{"compound": "NaTl₃Se₂O₆", "space_group": "P3̄m1", "method": "r2SCAN shifted to the HSE06 gap", "refractive index n (λ → ∞)": 2.02, "electronic contribution to the dielectric constant": 4.07, "n(589 nm)": 2.08, "Δn (long-wavelength limit)": 0.018, "birefringence at 589 nm": 0.007, "νd": 21}
{"compound": "K₂FrI₃", "space_group": "P3̄m1", "method": "r2SCAN shifted to the HSE06 gap + spin-orbit coupling", "refractive index n (λ → ∞)": 1.73, "electronic contribution to the dielectric constant": 3.01, "n(589 nm)": 1.77, "Δn (long-wavelength limit)": 0.009, "birefringence at 589 nm": 0.012, "νd": 26}
{"compound": "LiNa₂RbCl₄", "space_group": "Cmcm", "method": "r2SCAN+rVV10 shifted to the HSE06 gap", "refractive index n (λ → ∞)": 1.59, "electronic contribution to the dielectric constant": 2.52, "n(589 nm)": 1.60, "Δn (long-wavelength limit)": 0.005, "birefringence at 589 nm": 0.005, "νd": 51}
{"compound": "CrO₅P", "space_group": "P4/n", "method": "r2SCAN+U+rVV10 shifted to the HSE06 gap", "refractive index n (λ → ∞)": 2.07, "electronic contribution to the dielectric constant": 4.29, "n(589 nm)": 2.16, "Δn (long-wavelength limit)": 0.115, "birefringence at 589 nm": 0.112, "νd": 16}
{"compound": "LaInTe2", "space_group": "R-3m", "method": "r2SCAN+rVV10 shifted to the HSE06 gap", "refractive index n (λ → ∞)": 3.14, "electronic contribution to the dielectric constant": 9.85, "n(589 nm)": 3.86, "Δn (long-wavelength limit)": 0.096, "birefringence at 589 nm": 0.148, "direct optical absorption onset E_onset at 1 μm⁻¹ [eV]": 1.71}
{"compound": "TiRb₂P₂", "space_group": "Ibam", "method": "r2SCAN+rVV10 shifted to the HSE06 gap", "refractive index n (λ → ∞)": 2.67, "electronic contribution to the dielectric constant": 7.13, "n(589 nm)": 2.46, "Δn (long-wavelength limit)": 1.053, "birefringence at 589 nm": 1.103, "direct optical absorption onset E_onset at 1 μm⁻¹ [eV]": 1.14}
{"compound": "CrCaAs₂O₇", "space_group": "P2₁/c", "method": "r2SCAN+U shifted to the HSE06 gap", "refractive index n (λ → ∞)": 1.78, "electronic contribution to the dielectric constant": 3.15, "n(589 nm)": 1.81, "Δn (long-wavelength limit)": 0.029, "birefringence at 589 nm": 0.027, "direct optical absorption onset E_onset at 1 μm⁻¹ [eV]": 3.35}
{"compound": "Ag₅BF₈", "space_group": "I4̄", "method": "r2SCAN shifted to the HSE06 gap", "refractive index n (λ → ∞)": 1.69, "electronic contribution to the dielectric constant": 2.85, "n(589 nm)": 1.73, "Δn (long-wavelength limit)": 0.023, "birefringence at 589 nm": 0.017, "direct optical absorption onset E_onset at 1 μm⁻¹ [eV]": 2.77}
{"compound": "MnPbBaS₃", "space_group": "Cmcm", "method": "r2SCAN+rVV10 shifted to the HSE06 gap", "refractive index n (λ → ∞)": 2.54, "electronic contribution to the dielectric constant": 6.44, "n(589 nm)": 2.75, "Δn (long-wavelength limit)": 0.135, "birefringence at 589 nm": 0.247, "direct optical absorption onset E_onset at 1 μm⁻¹ [eV]": 2.43}
{"compound": "Ag5Ni2F12", "space_group": "C2/m", "method": "r2SCAN+U shifted to the HSE06 gap", "refractive index n (λ → ∞)": 2.26, "electronic contribution to the dielectric constant": 5.09, "n(589 nm)": 1.79, "Δn (long-wavelength limit)": 0.627, "birefringence at 589 nm": 0.827, "direct optical absorption onset E_onset at 1 μm⁻¹ [eV]": 1.51}
{"compound": "MgCo₃P₄O₁₄", "space_group": "P2₁/c", "method": "r2SCAN+U shifted to the HSE06 gap", "refractive index n (λ → ∞)": 1.72, "electronic contribution to the dielectric constant": 2.94, "n(589 nm)": 1.73, "Δn (long-wavelength limit)": 0.007, "birefringence at 589 nm": 0.008, "νd": 61}
{"compound": "UTl₃Br₂Cl₆", "space_group": "C2/m", "method": "r2SCAN+rVV10 shifted to the HSE06 gap", "refractive index n (λ → ∞)": 2.09, "electronic contribution to the dielectric constant": 4.35, "n(589 nm)": 1.88, "Δn (long-wavelength limit)": 0.120, "birefringence at 589 nm": 0.397, "direct optical absorption onset E_onset at 1 μm⁻¹ [eV]": 1.57}
{"compound": "CsS₂AtO₈", "space_group": "C2/m", "method": "r2SCAN shifted to the HSE06 gap", "refractive index n (λ → ∞)": 1.70, "electronic contribution to the dielectric constant": 2.90, "n(589 nm)": 1.74, "Δn (long-wavelength limit)": 0.249, "birefringence at 589 nm": 0.284, "νd": 26}
{"compound": "BaSrZnS3", "space_group": "Pnma", "method": "r2SCAN+rVV10 shifted to the HSE06 gap", "refractive index n (λ → ∞)": 2.23, "electronic contribution to the dielectric constant": 4.96, "n(589 nm)": 2.32, "Δn (long-wavelength limit)": 0.011, "birefringence at 589 nm": 0.014, "νd": 18}
{"compound": "ScAgCsCl₅", "space_group": "C2/c", "method": "r2SCAN+rVV10 shifted to the HSE06 gap", "refractive index n (λ → ∞)": 1.79, "electronic contribution to the dielectric constant": 3.19, "n(589 nm)": 1.82, "Δn (long-wavelength limit)": 0.054, "birefringence at 589 nm": 0.062, "νd": 28}
{"compound": "NbCoSr₂O₆", "space_group": "Fm3̄m", "method": "r2SCAN+U shifted to the HSE06 gap", "refractive index n (λ → ∞)": 2.23, "electronic contribution to the dielectric constant": 4.96, "n(589 nm)": 2.30, "νd": 22, "direct optical absorption onset E_onset at 1 μm⁻¹ [eV]": 3.94, "calculated absorption onset relative to the band gap [eV]": 0.14}